* LaAuCdGe2 (space group I-4m2): MACE-MPA-0 (machine-learned potential) average volume per atom 22.1 Å³ per atom
* ordered InZr0.5Ti0.5 (space group No. 99): DFT-HSE06 average volume per atom 21.8 Å³ per atom
* ordered BaMg0.5Cd1.5Ge2 (space group No. 21), +1% equibiaxial strain in (001): DFT-HSE06 average volume per atom 25.3 Å³ per atom
* Sr2PdCu (space group R3m): WC average volume per atom 30.2 Å³ per atom
* FrPdO2 (space group Cmcm): DFT-HSE06 average volume per atom 25.6 Å³ per atom
* SrCd4 (space group No. 139): r²SCAN+rVV10 average volume per atom 26.1 Å³ per atom
* Ga6NPSb4 (space group No. 25): SOGGA average volume per atom 23.2 Å³ per atom
* WMo2O8 (space group No. 164), +1.5% equibiaxial strain in (0001): r²SCAN+rVV10 average volume per atom 15.0 Å³ per atom